DFT results

otherwise H-passivated Si(110) surface, reaction Br* + H* → HBr(g) (recombinative desorption) at two bonded surface atoms (Si-Br and Si-H), A = 1.25 nm² per surface cell by transition-state theory on r²SCAN+rVV10 (remark: this method missed its lab check on barriers; the products lie above the transition state; the saddle may be that of another motion) → lg(k/s⁻¹) at 400 °C -7.9, lg(k/s⁻¹) at 600 °C -3.0, lg(k/s⁻¹) at 800 °C 0.1, lg(k/s⁻¹) at 1000 °C 2.2